[r2SCAN-D4//ωB97X-D3(BJ)] F-atom loss on electron ionization of gaseous SiF2(OSiH3) (products: SiF(OSiH3)⁺ + F + 2 e⁻) (remark: not checked against measurements): thermochemical threshold energy at 0 K = 14.05 eV
[GGA-PBEsol] TaZn2 (P63/mmc), r2SCAN structure: mean Fermi velocity = 3.68 ×10⁵ m/s
[GGA-PBEsol] polar orthorhombic HfO2 with Ce substituting for 6.25% of the cations, cell relaxed to zero stress, single Hf30Ce2O64 SQS, lowest-energy polarization inversion path found with no imposed uniformity, 32 f.u. (remark: not checked against measurements): switching barrier = 56.6 meV per formula unit
[HSE06-D3(BJ)//r2SCAN+rVV10] amorphous SiO2 with 4.1 OH per 100 Å² of surface, full inhibitor layer of butylamine (bound by BuNH2 + OH* → C4H10N* + H2O), 1.45 nm² periodic slab, molecular surface concentration 3.4 nm⁻² (remark: r2SCAN+rVV10 missed its lab check on layers' densities and losses; one patch of a glass that a learned potential made; the full layer is unfavourable at 200 °C and 100 Pa; the slab has a lower form; this layer may not form): mean reaction energy per molecule = 0.11 eV, reaction energy of putting back the most weakly held molecule = 0.30 eV
[HSE06] boron carbide (Cm, No. 8), interstitial Mo (Mo_i) (remark: a lower state may be missing; this method missed its lab check): highest stable charge = 2 e, lowest stable charge = -2 e
[r²SCAN] polar orthorhombic (Pca21) ZrO2 with Bi on 6.25% of the cation sites and compensating vacancies on 1.56% of the O sites, all stresses relaxed to zero, one SQS model Zr30Bi2O63, homogeneous (not domain-wall) switching with polar and spacer layers swapped (remark: not checked against measurements): switching barrier = 39.8 meV per formula unit, energy of the reversed state relative to the start, with the dopants left in place = 24.7 meV per formula unit, spontaneous polarization (half the charge switched along c) = 44.2 μC/cm²
[PBE0-D3(BJ)] the gas-phase reaction ZnCl(OtBu) → ZnCl(OH) + Me2C=CH2 (remark: not checked against measurements): activation enthalpy at 298 K (one step) = 235.3 kJ/mol, activation entropy at 298 K and 1 bar (one step) = 10 J/(mol K)
[scalar-relativistic LDA] an isolated pair of neutral Kr and Hg atoms, lowest electronic state found, relative to the separate atoms (remark: not checked against measurements): interaction energy (2.4 Å apart) = 1.265 eV, interaction energy (2.6 Å apart) = 0.575 eV, interaction energy (2.8 Å apart) = 0.222 eV, interaction energy (3 Å apart) = 0.050 eV, interaction energy (3.25 Å apart) = -0.039 eV, interaction energy (3.5 Å apart) = -0.061 eV
[PBEsol on r2SCAN+rVV10 geometries] perovskite polymorph of CaZrO3, (001)-oriented film under 0% biaxial strain, Pnma phase, pseudocubic axes with a ≤ b (remark: this method missed its lab check): optical permittivity along a = 4.71, optical permittivity along b = 4.63, optical permittivity along c = 4.71
[transition-state theory on optB88-vdW//r2SCAN+rVV10] amorphous Si3N4 with 4.3×10¹⁴ cm⁻² NH2 and 4.3×10¹⁴ cm⁻² NH, reaction C7H5O2* + H* → C6H6 + CO2* at a full inhibitor layer of benzoic acid (bound by PhCOOH + NH2* → C7H5O2* + NH3; 4.3 per nm²), in-plane cell area 1.16 nm² (remark: r2SCAN+rVV10 missed its lab check on layers' densities and losses; its edge-sharing tetrahedra may be unusually reactive; one patch of a glass that a learned potential made; the slab has a lower form; with estimated vibrations): log10 of the rate constant of the forward reaction in s⁻¹ (250 °C) = -21.5
[r2SCAN+rVV10] amorphous HfO2 with 6.7 OH per nm², reaction [C5H7O2]* + MoCl5 → Cl* + [C5H7O2]MoCl4* at a full inhibitor layer of acetylacetone (enol) (bound by Hacac + OH* → C5H7O2* + H2O; 3.3 per nm²), less one molecule per cell,, 1.19 nm² cell (remark: its electronic state is in doubt; one patch of a glass that a learned potential made): reacting Mo-O distance at the transition state = 2.00 Å, reacting Cl-Hf distance at the transition state = 2.85 Å, reacting Mo-Cl distance at the transition state = 3.76 Å
[RPBE] Al3Sc (L12, Cu3Au structure type), Σ5 (210)[001] symmetric tilt GB, Ti on Al site, Γ = 1/1.12 atoms/nm² (remark: not checked against measurements): Rice-Wang change in the work of separation per solute atom (negative if embrittling) (solute at its most stable site on either fracture surface) = 0.26 eV
[PBEsol on rescaled r2SCAN geometries] molybdenum phosphide (P-6m2, No. 187), freestanding 0.48-nm-diameter nanowire oriented along the [0001] direction, Mo2P2 per period, 4 atoms in total (remark: this method missed its lab check on elements' work functions; partly reconstructed from the ideal cut; counted from a Fermi level inside its gap): work function = 3.84 eV
[RPBE] H at the Rh(111)/TiN(111) coincidence interface with Ti-terminated TiN, one solute per 1.00 nm² of interface, lattice-matched at 16:13 surface cells with a 13.9° twist, mismatch strain of -0.4% and -0.4% taken up by TiN (remark: the same calculation in r2SCAN missed its lab check; an idealized interface, with no sites tried inside the TiN; the conductor would break within itself first): Rice-Wang change in the work of separation per solute atom (negative if embrittling) (solute on the TiN fracture surface) = -1.24 eV
[ωB97M-V//ωB97X-D3(BJ)] unimolecular decomposition of the free SiCl(OH)3 cation to Cl + Si(OH)3⁺ (remark: not checked against measurements): dissociation energy at 0 K = 0.77 eV
[ωB97M-V//ωB97X-D3(BJ)] gas-phase dissociation V(OMe)4⁻ → V(OMe)3⁻ + OCH3 (remark: not checked against measurements): dissociation energy at 0 K = 3.97 eV
[detailed balance with unit sticking on optB88-vdW//rev-vdW-DF2] H2O on Al/Ir-terminated IrAl(110) (remark: the same calculation in rev-vdW-DF2 missed its lab check on binding energies): log10 of the desorption rate constant in s⁻¹ (200 °C) = 9.3, log10 of the desorption rate constant in s⁻¹ (300 °C) = 10.3, log10 of the desorption rate constant in s⁻¹ (400 °C) = 10.9
[HSE06] an O vacancy with added N near the interface of amorphous Al2O3 on amorphous In3GaZn2O8, 0.4 Å into the amorphous Al2O3 from interface 2 (remark: one site in one model; includes a wider rearrangement of the stack; not checked against measurements): binding energy (positive if bound) relative to a free N atom (charge +1 before and after) = 4.03 eV, binding energy (positive if bound) relative to a free N atom (charge 0 before and after) = 4.21 eV
[HSE06] vanadium on Mo's site in free-standing monolayer MoS2 (2H) under 2% biaxial tension (remark: such values missed their lab check): transition level above valence band (0/-1) = 0.71 eV, transition level below conduction band (0/-1) = 1.05 eV, transition level relative to the vacuum level (0/-1) = -5.57 eV
[RPBE] H at the Ta-terminated Cu(111)/B1-TaN(111) coincidence interface, one solute per 0.72 nm² of interface, lattice-matched at 13:9 surface cells with a 13.9° twist, mismatch strain of -2.3% and -2.3% taken up by TaN (remark: the same calculation in r2SCAN missed its lab check; an idealized interface, with no sites tried inside the TaN; the partner has distorted; the conductor would break within itself first): Rice-Wang change in the work of separation per solute atom (negative if embrittling) (solute on the Cu fracture surface) = -0.08 eV
[HSE06-D3//r2SCAN+rVV10] SiH2/α-Al2O3(0001) (clean surface), coverage 0.73 per nm², reacted: split into Si (on O) and 2 × H (on Al), 2 Si-H bonds opened (remark: not checked against measurements; other products may be lower): reactive adsorption energy from the gas (negative if exothermic) = -3.63 eV
[r2SCAN+rVV10//rev-vdW-DF2] the reaction CH3N(CH3)CH2CN(CH3)CH3* + O* → CH3N(CH2)CH2CN(CH3)CH3* + OH* on Ni(111) (remark: the same calculation in rev-vdW-DF2 missed its lab check; close to its periodic image, so may depend on the cell's size): activation barrier from the separately adsorbed reactants = 1.20 eV
[optB88-vdW//rev-vdW-DF2] RuO(chd) adsorbed on Ru(0001), chd: 1,3-cyclohexadiene (remark: the same calculation in rev-vdW-DF2 missed its lab check): formation energy (against Ru(s), CH4(g), H2O(g) and H2(g)) = 5.10 eV
[ωB97M-V//ωB97X-D3(BJ)] gas-phase dissociation Ru(chd)(CO)2 → Ru(chd)(CO) + CO, chd: 1,3-cyclohexadiene (remark: not checked against measurements): bond dissociation energy at 0 K = 1.75 eV